{"formula": "amorphous In-Zn oxide (In:Zn = 2:1)", "case": "O atom (neighbours In at 2.02 Å (which has 5 O), In at 2.10 Å (6 O), In at 2.13 Å (6 O)), defect-free, quenched sample 7, 1 eV broadening, energy scale calibrated to ZnO's measured peak", "xc": "r2SCAN with a full core hole", "remark": "such values missed their lab check; a learned potential made the glass", "oxygen K-edge photoabsorption onset (defined by σ reaching 0.25 Mb) [eV]": 531.39, "centroid energy of the O K-edge absorption spectrum between 528 and 548 eV [eV]": 538.24, "O K-edge XAS peak position (1st of 3 peaks) [eV]": 533.1, "O K-edge photoabsorption peak location (no. 2 of 3) [eV]": 537.5, "O K-edge XANES peak position (peak 3 of 3) [eV]": 543.3}
{"formula": "amorphous InGaZnO4 (cooled at 3 K/ps)", "case": "O atom (neighbours Zn at 1.94 Å (which has 4 O), Zn at 2.03 Å (4 O), Zn at 2.11 Å (4 O), In at 2.13 Å (6 O); 3.46 Å from the defect) at an O vacancy (charge +2; the missing O was bonded to 2 In and 2 Zn; nearest metals Zn at 2.1 Å, In at 2.2 Å, In at 2.3 Å, Zn at 2.5 Å and Ga at 2.7 Å), 1 eV broadening, energy scale calibrated to ZnO's measured peak", "xc": "r2SCAN with half a core hole", "remark": "such values missed their lab check; a learned potential made the glass; includes a lasting rearrangement of the glass", "oxygen K-edge photoabsorption onset (defined by σ reaching 0.25 Mb) [eV]": 531.96, "centroid energy of the O K-edge absorption spectrum between 528 and 548 eV [eV]": 538.62, "O K-edge XAS peak position (1st of 4 peaks) [eV]": 534.0, "O K-edge photoabsorption peak location (no. 2 of 4) [eV]": 536.3, "O K-edge XANES peak position (peak 3 of 4) [eV]": 542.6, "O K-edge XAS peak position (4th of 4 peaks) [eV]": 544.8}
{"formula": "amorphous In-Ga-Zn-O (In:Ga:Zn = 2:3:1)", "case": "O atom (neighbours Ga at 1.87 Å (which has 4 O), In at 2.15 Å (5 O), In at 2.18 Å (6 O); 2.6 Å from the defect) at an O vacancy (charge +2; the missing O was bonded to 1 In and 2 Ga; nearest metals Ga at 2.2 Å, In at 2.3 Å, Ga at 2.4 Å, Ga at 3.4 Å and Zn at 3.5 Å), smeared by 1 eV, energy axis anchored to the peak position measured for ZnO", "xc": "r2SCAN with half a core hole", "remark": "such values missed their lab check; a learned potential made the glass", "oxygen K-edge photoabsorption onset (defined by σ reaching 0.25 Mb) [eV]": 531.53, "centroid energy of the O K-edge absorption spectrum between 528 and 548 eV [eV]": 538.51, "O K-edge XAS peak position (1st of 4 peaks) [eV]": 532.9, "O K-edge photoabsorption peak location (no. 2 of 4) [eV]": 538.1, "O K-edge XANES peak position (peak 3 of 4) [eV]": 539.8, "O K-edge XAS peak position (4th of 4 peaks) [eV]": 543.7}
{"formula": "a-In-Ga-O (cation ratio In:Ga = 1:5)", "case": "O atom (of a hydroxyl; neighbours Ga at 1.83 Å (which has 4 O), Ga at 2.07 Å (5 O); H at 0.983 Å; 0.98 Å from the defect) at interstitial H (charge +1; as a hydroxyl; nearest metals Ga at 2.3 Å, Ga at 2.6 Å, Ga at 2.6 Å, Ga at 2.7 Å and Ga at 2.9 Å), smeared by 1 eV, energy axis anchored to the peak position measured for ZnO", "xc": "LAK with a full core hole on r2SCAN geometries", "remark": "such values missed their lab check; a learned potential made the glass", "oxygen K-edge photoabsorption onset (defined by σ reaching 0.25 Mb) [eV]": 533.91, "centroid energy of the O K-edge absorption spectrum between 528 and 548 eV [eV]": 539.79, "O K-edge XAS peak position (1st of 4 peaks) [eV]": 536.0, "O K-edge photoabsorption peak location (no. 2 of 4) [eV]": 537.9, "O K-edge XANES peak position (peak 3 of 4) [eV]": 539.8, "O K-edge XAS peak position (4th of 4 peaks) [eV]": 547.3}
{"formula": "amorphous In-Ga oxide (In:Ga = 1:2)", "case": "O atom (neighbours Ga at 1.89 Å (which has 6 O), In at 2.06 Å (5 O), In at 2.11 Å (5 O)), defect-free, quenched sample 3, 1 eV broadening, energy scale calibrated to ZnO's measured peak", "xc": "r2SCAN with a full core hole", "remark": "such values missed their lab check; a learned potential made the glass", "oxygen K-edge photoabsorption onset (defined by σ reaching 0.25 Mb) [eV]": 531.78, "centroid energy of the O K-edge absorption spectrum between 528 and 548 eV [eV]": 538.77, "O K-edge XAS peak position (1st of 3 peaks) [eV]": 533.4, "O K-edge photoabsorption peak location (no. 2 of 3) [eV]": 537.3, "O K-edge XANES peak position (peak 3 of 3) [eV]": 539.7}
{"formula": "amorphous In-Ga-Zn-O (In:Ga:Zn = 2:1:2)", "case": "O atom (neighbours Ga at 1.87 Å (which has 4 O), In at 2.06 Å (4 O), In at 2.09 Å (5 O)), defect-free quenched configuration #7, spectral broadening 1 eV, measured ZnO peak used as the energy calibration standard", "xc": "r2SCAN with a full core hole", "remark": "such values missed their lab check; a learned potential made the glass", "oxygen K-edge photoabsorption onset (defined by σ reaching 0.25 Mb) [eV]": 531.77, "centroid energy of the O K-edge absorption spectrum between 528 and 548 eV [eV]": 538.47, "O K-edge XAS peak position (1st of 3 peaks) [eV]": 533.2, "O K-edge photoabsorption peak location (no. 2 of 3) [eV]": 534.7, "O K-edge XANES peak position (peak 3 of 3) [eV]": 539.1}
{"formula": "amorphous In-Ga-Zn-O (In:Ga:Zn = 1:4:1)", "case": "O atom (neighbours Zn at 1.97 Å (which has 4 O), Zn at 2.00 Å (5 O), Ga at 2.06 Å (5 O), In at 2.25 Å (5 O)), quench 6, defect-free, rearranged to lower energy, 1 eV broadening, energies calibrated to expt. ZnO peak", "xc": "r2SCAN with half a core hole", "remark": "such values missed their lab check; a learned potential made the glass", "oxygen K-edge photoabsorption onset (defined by σ reaching 0.25 Mb) [eV]": 532.19, "centroid energy of the O K-edge absorption spectrum between 528 and 548 eV [eV]": 538.70, "O K-edge XAS peak position (1st of 4 peaks) [eV]": 534.0, "O K-edge photoabsorption peak location (no. 2 of 4) [eV]": 535.4, "O K-edge XANES peak position (peak 3 of 4) [eV]": 537.4, "O K-edge XAS peak position (4th of 4 peaks) [eV]": 538.9}
{"formula": "a-In-Ga-O (cation ratio In:Ga = 2:1)", "case": "O atom (neighbours In at 2.08 Å (which has 5 O), In at 2.10 Å (6 O), In at 2.24 Å (6 O); 2.49 Å from the defect) at an O vacancy (charge 0; the missing O was bonded to 4 In; nearest metals In at 1.9 Å, In at 2.1 Å, In at 2.2 Å, In at 2.6 Å and In at 3.6 Å), smeared by 1 eV, energy axis anchored to the peak position measured for ZnO", "xc": "r2SCAN with half a core hole", "remark": "such values missed their lab check; a learned potential made the glass; it may ionize in a larger cell", "oxygen K-edge photoabsorption onset (defined by σ reaching 0.25 Mb) [eV]": 531.04, "centroid energy of the O K-edge absorption spectrum between 528 and 548 eV [eV]": 538.20, "O K-edge XAS peak position (1st of 3 peaks) [eV]": 532.9, "O K-edge photoabsorption peak location (no. 2 of 3) [eV]": 535.2, "O K-edge XANES peak position (peak 3 of 3) [eV]": 539.1}
{"formula": "a-Ga-Zn-O (cation ratio Ga:Zn = 5:1)", "case": "O atom (of a hydroxyl; neighbours Ga at 1.91 Å (which has 4 O), Ga at 1.94 Å (5 O); H at 0.970 Å; 0.97 Å from the defect) at interstitial H (charge +1; as a hydroxyl; nearest metals Ga at 2.4 Å, Ga at 2.5 Å, Ga at 2.9 Å, Ga at 3.0 Å and Ga at 3.0 Å), smeared by 1 eV, energy axis anchored to the peak position measured for ZnO", "xc": "r2SCAN with half a core hole", "remark": "such values missed their lab check; a learned potential made the glass", "oxygen K-edge photoabsorption onset (defined by σ reaching 0.25 Mb) [eV]": 534.40, "centroid energy of the O K-edge absorption spectrum between 528 and 548 eV [eV]": 540.64, "O K-edge XAS peak position (1st of 2 peaks) [eV]": 537.3, "O K-edge photoabsorption peak location (no. 2 of 2) [eV]": 544.2}
{"formula": "a-In-Ga-O (cation ratio In:Ga = 1:1)", "case": "O atom (neighbours Ga at 1.87 Å (which has 4 O), Ga at 1.99 Å (5 O), In at 2.06 Å (4 O); 3.91 Å from the defect) at an O vacancy (charge 0; the missing O was bonded to 3 Ga; nearest metals Ga at 1.4 Å, Ga at 1.9 Å, Ga at 2.3 Å, In at 3.4 Å and Ga at 3.7 Å), smeared by 1 eV, energy axis anchored to the peak position measured for ZnO", "xc": "r2SCAN with a full core hole", "remark": "such values missed their lab check; a learned potential made the glass", "oxygen K-edge photoabsorption onset (defined by σ reaching 0.25 Mb) [eV]": 531.98, "centroid energy of the O K-edge absorption spectrum between 528 and 548 eV [eV]": 538.92, "O K-edge XAS peak position (1st of 5 peaks) [eV]": 533.8, "O K-edge photoabsorption peak location (no. 2 of 5) [eV]": 536.2, "O K-edge XANES peak position (peak 3 of 5) [eV]": 538.1, "O K-edge XAS peak position (4th of 5 peaks) [eV]": 540.4}
{"formula": "In2O3 (amorphous)", "case": "O atom (neighbours In at 2.06 Å (which has 5 O), In at 2.12 Å (6 O), In at 2.35 Å (6 O)), defect-free quenched configuration #5, spectral broadening 1 eV, measured ZnO peak used as the energy calibration standard", "xc": "LAK with a full core hole on r2SCAN geometries", "remark": "such values missed their lab check; a learned potential made the glass", "oxygen K-edge photoabsorption onset (defined by σ reaching 0.25 Mb) [eV]": 530.56, "centroid energy of the O K-edge absorption spectrum between 528 and 548 eV [eV]": 538.39, "O K-edge XAS peak position (1st of 3 peaks) [eV]": 532.2, "O K-edge photoabsorption peak location (no. 2 of 3) [eV]": 535.7, "O K-edge XANES peak position (peak 3 of 3) [eV]": 539.0}
{"formula": "a-Ga-Zn-O (cation ratio Ga:Zn = 2:1)", "case": "O atom (neighbours Ga at 1.86 Å (which has 4 O), Ga at 1.87 Å (4 O), Ga at 1.88 Å (4 O)), defect-free quenched configuration #8, spectral broadening 1 eV, measured ZnO peak used as the energy calibration standard", "xc": "r2SCAN with a full core hole", "remark": "such values missed their lab check; a learned potential made the glass", "oxygen K-edge photoabsorption onset (defined by σ reaching 0.25 Mb) [eV]": 533.47, "centroid energy of the O K-edge absorption spectrum between 528 and 548 eV [eV]": 538.87, "O K-edge XAS peak position (1st of 3 peaks) [eV]": 535.8, "O K-edge photoabsorption peak location (no. 2 of 3) [eV]": 537.9, "O K-edge XANES peak position (peak 3 of 3) [eV]": 542.4}
{"formula": "a-In-Zn-O (cation ratio In:Zn = 5:1)", "case": "O atom (of a hydroxyl; neighbours In at 2.16 Å (which has 6 O), In at 2.25 Å (5 O); H at 0.981 Å; 0.98 Å from the defect) at interstitial H (charge +1; as a hydroxyl; nearest metals In at 2.6 Å, In at 2.6 Å, In at 2.6 Å, In at 2.8 Å and In at 3.4 Å), smeared by 1 eV, energy axis anchored to the peak position measured for ZnO", "xc": "r2SCAN with half a core hole", "remark": "such values missed their lab check; a learned potential made the glass", "oxygen K-edge photoabsorption onset (defined by σ reaching 0.25 Mb) [eV]": 532.83, "centroid energy of the O K-edge absorption spectrum between 528 and 548 eV [eV]": 539.78, "O K-edge XAS peak position (1st of 3 peaks) [eV]": 534.6, "O K-edge photoabsorption peak location (no. 2 of 3) [eV]": 540.3, "O K-edge XANES peak position (peak 3 of 3) [eV]": 545.0}
{"formula": "a-In-Zn-O (cation ratio In:Zn = 1:5)", "case": "O atom (neighbours Zn at 1.88 Å (which has 4 O), Zn at 1.98 Å (4 O), Zn at 2.12 Å (4 O), In at 2.30 Å (6 O)), defect-free quenched configuration #3, spectral broadening 1 eV, measured ZnO peak used as the energy calibration standard", "xc": "r2SCAN with a full core hole", "remark": "such values missed their lab check; a learned potential made the glass", "oxygen K-edge photoabsorption onset (defined by σ reaching 0.25 Mb) [eV]": 531.48, "centroid energy of the O K-edge absorption spectrum between 528 and 548 eV [eV]": 538.61, "O K-edge XAS peak position (1st of 4 peaks) [eV]": 534.1, "O K-edge photoabsorption peak location (no. 2 of 4) [eV]": 536.9, "O K-edge XANES peak position (peak 3 of 4) [eV]": 541.0, "O K-edge XAS peak position (4th of 4 peaks) [eV]": 544.9}
{"formula": "amorphous Ga2O3", "case": "mean spectrum of 8 random O atoms, defect-free, quenched sample 8, 1 eV broadening, energy scale calibrated to ZnO's measured peak", "xc": "r2SCAN with a full core hole", "remark": "such values missed their lab check; a learned potential made the glass", "oxygen K-edge photoabsorption onset (defined by σ reaching 0.25 Mb) [eV]": 532.79, "centroid energy of the O K-edge absorption spectrum between 528 and 548 eV [eV]": 538.97, "O K-edge XAS peak position (1st of 2 peaks) [eV]": 534.9, "O K-edge photoabsorption peak location (no. 2 of 2) [eV]": 540.0}
{"formula": "amorphous In-Ga-Zn-O (In:Ga:Zn = 4:1:1)", "case": "O atom (of a hydroxyl; neighbours In at 2.16 Å (which has 6 O), In at 2.23 Å (5 O), In at 2.51 Å (6 O); H at 0.988 Å; 0.99 Å from the defect) at interstitial H (charge +1; as a hydroxyl; nearest metals Ga at 2.6 Å, In at 2.6 Å, In at 2.8 Å, In at 3.0 Å and In at 3.3 Å), smeared by 1 eV, energy axis anchored to the peak position measured for ZnO", "xc": "r2SCAN with half a core hole", "remark": "such values missed their lab check; a learned potential made the glass; the structure isn't a minimum in HSE06; includes a lasting rearrangement of the glass", "oxygen K-edge photoabsorption onset (defined by σ reaching 0.25 Mb) [eV]": 532.92, "centroid energy of the O K-edge absorption spectrum between 528 and 548 eV [eV]": 539.83, "O K-edge XAS peak position (1st of 2 peaks) [eV]": 534.8, "O K-edge photoabsorption peak location (no. 2 of 2) [eV]": 539.8}